Computed values

CaLaSe2 [P4/mmm], +0.75% biaxial strain in the (001) plane by GGA-PBEsol → atomic volume 27 Å³/atom
TaMoNiAl9 [R3], under 20 GPa by EAM (force field) → atomic volume 14 Å³/atom
CuTePSe [R3m] by r²SCAN → enthalpy of formation 0.1 eV atom⁻¹
TaMoC2 [P-6m2] by HSEsol → compression modulus 363 GPa
CaTi2O5 [P-1], in the CaGe2O5 lattice by HSE → E_onset (α = 10 μm⁻¹) 5.001 eV, optical reflectivity at a wavelength of 589 nm 13.46 %, index of refraction at 589 nm 2.159, absorption index k at 589 nm 0.000, index of refraction at 193 nm 2.308, absorption index k at 193 nm 0.873
NiGa2S4 (nickel thiogallate) [C2/m], (001) in-plane biaxial strain of -3% by PBEsol+DMFT → max. long-lived d moment (PM state) 1.097 μB, largest instantaneous d-electron local moment 1.344 μB
Sr4TiRuO8 [Cmmm] by r²SCAN → a 5.560 Å, unit cell dimension b 12.49 Å, unit-cell parameter c 5.558 Å, ρ 5.397 g/cm3, average distance from each atom to its closest neighbor 2.109 Å
Mg2Hg2SSe3 [P3m1] by r²SCAN → compression modulus 52 GPa